DFT results

| Formula | Theory | Remark | Result |
|---|---|---|---|
| single W adatom on one layer of pseudomorphic Zn on Cu(100) | transition-state theory on r2SCAN+rVV10 | not checked against measurements; the adatom is metastable, as it's lower once it enters or rearranges the surface; functionals disagree on its spin; the added element's arrangement is assumed; the prefactor is assumed, and may be tenfold off; only a scale, as the barrier is under 3 kT | rate per path of exchange with a surface atom (250 °C) 2.1e+11 s⁻¹; rate per path of exchange with a surface atom (400 °C) 3.5e+11 s⁻¹ |
| single Ru adatom on the Ta(110) surface whose outermost layer is one-quarter Si | transition-state theory on PBEsol with r2SCAN+rVV10's prefactor | not checked against measurements; the added element's arrangement is assumed; the prefactor is assumed, and may be tenfold off | rate per path of exchange with a surface atom (25 °C) 19 s⁻¹; rate per path of exchange with a surface atom (100 °C) 3600 s⁻¹; rate per path of exchange with a surface atom (250 °C) 1.4e+06 s⁻¹; rate per path of exchange with a surface atom (400 °C) 3.9e+07 s⁻¹ |
| single Ru adatom on the Mo(110) surface whose outermost layer is one-quarter Zn | transition-state theory on r2SCAN+rVV10 | not checked against measurements; the added element's arrangement is assumed; the prefactor is assumed, and may be tenfold off | rate per path of exchange with a surface atom (25 °C) 2e-05 s⁻¹; rate per path of exchange with a surface atom (100 °C) 0.051 s⁻¹; rate per path of exchange with a surface atom (250 °C) 380 s⁻¹; rate per path of exchange with a surface atom (400 °C) 54000 s⁻¹ |
| a single Mo adatom on Ag(100) | transition-state theory on RPBE with r2SCAN+rVV10's prefactor | the same calculation in r2SCAN+rVV10 missed its lab check on barriers; the prefactor is assumed, and may be tenfold off | rate per path of exchange with a surface atom (25 °C) 190000 s⁻¹; rate per path of exchange with a surface atom (100 °C) 5.2e+06 s⁻¹; rate per path of exchange with a surface atom (250 °C) 2.3e+08 s⁻¹; rate per path of exchange with a surface atom (400 °C) 1.8e+09 s⁻¹ |
| isolated Ru atom adsorbed on Ir(111) covered by two pseudomorphic Cu overlayers | transition-state theory on RPBE with r2SCAN+rVV10's prefactor | not checked against measurements; the adatom is metastable, as it's lower once it enters or rearranges the surface; it's partly embedded in the top layer; the added element's arrangement is assumed; the prefactor is assumed, and may be tenfold off | rate per path of exchange with a surface atom (25 °C) 2.7e+08 s⁻¹; rate per path of exchange with a surface atom (100 °C) 1.9e+09 s⁻¹; rate per path of exchange with a surface atom (250 °C) 1.8e+10 s⁻¹; rate per path of exchange with a surface atom (400 °C) 6.3e+10 s⁻¹ |
| single Mo adatom on the W(110) surface whose outermost layer is one-quarter Mg | transition-state theory on RPBE with r2SCAN+rVV10's prefactor | not checked against measurements; the added element's arrangement is assumed; the prefactor is assumed, and may be tenfold off | rate per path of exchange with a surface atom (25 °C) 3.2e-24 s⁻¹; rate per path of exchange with a surface atom (100 °C) 7.6e-17 s⁻¹; rate per path of exchange with a surface atom (250 °C) 1.9e-08 s⁻¹; rate per path of exchange with a surface atom (400 °C) 0.00089 s⁻¹ |
| single Cu adatom on the Ru(0001) surface whose outermost layer is one-quarter Pb | transition-state theory on PBEsol | not checked against measurements; the added element's arrangement is assumed; the prefactor is assumed, and may be tenfold off | rate per path of exchange with a surface atom (25 °C) 1.1e-07 s⁻¹; rate per path of exchange with a surface atom (100 °C) 0.0010 s⁻¹; rate per path of exchange with a surface atom (250 °C) 33 s⁻¹; rate per path of exchange with a surface atom (400 °C) 10000 s⁻¹ |
| single Ru adatom on the Co(0001) surface whose outermost layer is one-quarter Zn | transition-state theory on RPBE | not checked against measurements; the added element's arrangement is assumed; the prefactor is assumed, and may be tenfold off | rate per path of exchange with a surface atom (25 °C) 2.5e-11 s⁻¹; rate per path of exchange with a surface atom (100 °C) 1e-06 s⁻¹; rate per path of exchange with a surface atom (250 °C) 0.18 s⁻¹; rate per path of exchange with a surface atom (400 °C) 140 s⁻¹ |
| Ir adatom on Al(111) | transition-state theory on r2SCAN+rVV10 | this method missed its lab check on barriers; the adatom is metastable, as it's lower once it enters or rearranges the surface; the prefactor is assumed, and may be tenfold off | rate per path of exchange with a surface atom (25 °C) 2.6e+08 s⁻¹; rate per path of exchange with a surface atom (100 °C) 2.5e+09 s⁻¹; rate per path of exchange with a surface atom (250 °C) 3.5e+10 s⁻¹; rate per path of exchange with a surface atom (400 °C) 1.6e+11 s⁻¹ |
| single Rh adatom on 2 ML pseudomorphic Cu/Rh(111) | transition-state theory on r2SCAN+rVV10 | not checked against measurements; the program warned about an electronic state; the slab's magnetism may be an artefact; the added element's arrangement is assumed; the prefactor is assumed, and may be tenfold off | rate per path of exchange with a surface atom (25 °C) 3e+08 s⁻¹; rate per path of exchange with a surface atom (100 °C) 2.8e+09 s⁻¹; rate per path of exchange with a surface atom (250 °C) 3.8e+10 s⁻¹; rate per path of exchange with a surface atom (400 °C) 1.7e+11 s⁻¹ |